Calculated properties

ordered CdSiAs0.5P1.5 (C2) by DFT-HSE06 -> calculated minimum direct band gap 1.91 eV
BaAg3Cd2 (Cmmm) by DFT-r2SCAN -> density 7.86 g cm⁻³, energy relative to competing phases 0 meV/atom, cohesive energy (E_coh) 2.36 eV atom⁻¹, density of states at the Fermi level 0.40 per eV per atom
Ba8Sr8Ti15SnO48 (I4mm), (110) surface by DFT-r2SCAN -> surface energy per unit area 1.2 J/m²
Ag2CuPSe4 (I-4), Al interstitial by r2SCAN, against HSE06's band edges -> deepest defect transition level, from the nearer of the VBM and CBM 0.62 eV